Simulation summary

interstitial C near the interface of SiO2 on 4H-SiC(11-20), 0.9 Å into the 4H-SiC from interface 1, bonded to 1 C + 2 Si at charge +2, bonded to 1 C + 3 Si at charge -2; TASK (remark: one site in one model; one charge is only metastable; a lower state of another sort isn't counted; the defect moves or rebonds away from this site; not converged with the cell's size; the same calculation in HSE06 missed its lab check); E_t − E_v (0/-2), 4H-SiC 3.18 eV